Calculated properties

Formula & Space group & Functional & ΔE$_{mix}$ vs. Fm$\bar{3}$m ZnO and Fm$\bar{3}$m MgO [meV/atom] \\
\hline
MgZn3O4 & Pm-3m & rigid-ion Morse (force field) & 2.578 \\